We ran DFT-PBEsol on a sheet of GeP (-1.2% biaxial strain in its plane) (remark: doubtful) and found that its conduction-band effective mass is 0.27 m0.

We ran DFT-PBE on PbGe3Si2N8 (space group No. 6) (-1.2% uniaxial strain along [010]) and found that its conduction-band effective mass is 0.34 m0.